First-principles data

crystal	system	functional	remark	ground-state IAO charge of O [e]
Si(001)–SiO2 interface model 3	O atom (bonded to 2 Si at 1.62 to 1.68 Å with an angle of 118°; 3.7 Å from the defect's centre; 0.5 Å into the Si from the interface) at a Si dangling bond (backed by three Si, a centre of the Pb family) with added F (charge 0; 0.5 Å into the Si from the interface) in a stack	HSE06	one small model of the interface	-0.88
HfO2/SiO2 on Si(001) (model 2)	O atom (bonded to 2 Si at 1.60 to 1.67 Å with an angle of 139°; 1.6 Å from the defect's centre; 0.1 Å into the Si from the Si/SiO2 interface at the channel's upper face) at a Si dangling bond (backed by two Si and one O) (charge +1; 1.0 Å into the Si from the Si/SiO2 interface at the channel's upper face) in a stack	HSE06	one small model of the interface	-0.86